DFT results

Q: What does r²SCAN+rVV10 give for a single Ru adatom on two layers of pseudomorphic Pd on Ru(0001) (remark: not checked against measurements; the added element's arrangement is assumed)?
A: The E<sub>a</sub> for hopping along the fast-diffusion direction is 0.085 eV.

Task: estimate the r²SCAN+rVV10 result for a single Ni adatom on clean NiAl(110) (remark: this method missed its lab check on barriers).
Answer: E<sub>a</sub> for hopping along the fast-diffusion direction 0.422 eV

Task: estimate the RPBE result for a Cu monomer on Rh(100) (remark: the same calculation in r2SCAN+rVV10 missed its lab check on barriers).
Answer: E<sub>a</sub> for hopping along the fast-diffusion direction 0.534 eV

Q: What does rev-vdW-DF2 give for an isolated H adatom on the clean (001) surface of tetragonal β-Mo<sub>2</sub>N-type W<sub>2</sub>N (remark: the same calculation in r2SCAN+rVV10 missed its lab check on barriers; the surface is metastable, as it has a lower form)?
A: The E<sub>a</sub> for hopping along the fast-diffusion direction is 0.332 eV.

Q: What does PBEsol give for a single Cu adatom on the Mo_0.75Pd_0.25 top layer of Mo(110) (remark: not checked against measurements; the added element's arrangement is assumed)?
A: The E<sub>a</sub> for hopping along the fast-diffusion direction is 0.444 eV and the barrier for replacement of a surface-layer atom by the adatom (exchange process) is 0.755 eV.

Q: What does PBEsol give for a single adsorbed iridium atom on (110)-oriented copper strained 1.5% in biaxial tension (remark: not checked against measurements; the adatom is metastable, as it's lower once it enters or rearranges the surface)?
A: The E<sub>a</sub> for hopping along the fast-diffusion direction is 0.542 eV, the hopping diffusion barrier E<sub>hop</sub> along the next-easiest direction after the easiest is 2.361 eV and the barrier for replacement of a surface-layer atom by the adatom (exchange process) is 0.321 eV.

Task: estimate the r²SCAN+rVV10 result for a single Cu adatom on the Co_0.75In_0.25 top layer of Co(0001) (remark: not checked against measurements; the added element's arrangement is assumed).
Answer: E<sub>a</sub> for hopping along the fast-diffusion direction 0.531 eV

Q: What does HSE06//r²SCAN+rVV10 give for a single Cu adatom on 1L-WSe<sub>2</sub> (remark: the same calculation in r2SCAN+rVV10 missed its lab check on barriers)?
A: The E<sub>a</sub> for hopping along the fast-diffusion direction is 0.089 eV.

Task: estimate the PBEsol result for a lone Cu adatom on a single pseudomorphic Cu layer supported on W(110) (remark: not checked against measurements; the added element's arrangement is assumed).
Answer: E<sub>a</sub> for hopping along the fast-diffusion direction 0.285 eV and barrier for replacement of a surface-layer atom by the adatom (exchange process) 0.009 eV

Q: What does PBEsol give for a single Mo adatom on V(110) (remark: the same calculation in r2SCAN+rVV10 missed its lab check on barriers)?
A: The E<sub>a</sub> for hopping along the fast-diffusion direction is 0.238 eV.

Task: estimate the RPBE result for a single Ru adatom on Ti(0001) under 3% of biaxial tension (remark: not checked against measurements).
Answer: E<sub>a</sub> for hopping along the fast-diffusion direction 0.236 eV and barrier for replacement of a surface-layer atom by the adatom (exchange process) 1.133 eV

Task: estimate the r²SCAN+rVV10 result for a N monomer on Fe(100) (remark: this method missed its lab check on barriers).
Answer: E<sub>a</sub> for hopping along the fast-diffusion direction 1.305 eV

Task: estimate the r²SCAN+rVV10 result for an isolated Cu adatom on 2 ML of pseudomorphic Cu on Ir(111) (remark: not checked against measurements; the added element's arrangement is assumed).
Answer: E<sub>a</sub> for hopping along the fast-diffusion direction 0.044 eV

Q: What does PBEsol give for a single W adatom on diamond(111), with one H on each top C atom (remark: the same calculation in r2SCAN+rVV10 missed its lab check on barriers; a lower site between the capping atoms may have been missed)?
A: The E<sub>a</sub> for hopping along the fast-diffusion direction is 0.008 eV.

Task: estimate the RPBE result for a single Zr adatom on clean TiN(100) (remark: the same calculation in r2SCAN+rVV10 missed its lab check on barriers; the program warned about an electronic state).
Answer: E<sub>a</sub> for hopping along the fast-diffusion direction 0.187 eV

Task: estimate the RPBE result for a Mo monomer on Pt(111) (remark: the same calculation in r2SCAN+rVV10 missed its lab check on barriers).
Answer: E<sub>a</sub> for hopping along the fast-diffusion direction 0.404 eV